Calculated properties

gaseous Sn(OEt)4⁺, doublet, rearranged, cation of: tetraethoxotin by ωB97X-D3(BJ) -> energy of zero-point vibrations 7.651 eV
gaseous Se(NH2)(NEt2)⁺, doublet, cation of: amido(diethylamido)selenium by ωB97X-D3(BJ) (remark: the ion is at best metastable) -> energy of zero-point vibrations 4.542 eV